Calculated properties

With r²SCAN, we obtain for an O vacancy near the interface of m-ZrO2(001) on a-SiO2 (0.5 Å deep, m-ZrO2 side of interface 2, 1×Si + 2×Zr coordinated site) (remark: one site in one model; a metastable level in HSE06; a nearby site is lower; a lower state of another sort isn't counted; the same calculation in HSE06 missed its lab check) a (+2/+1) charge transition level above the VBM of monoclinic ZrO2 of 3.86 eV.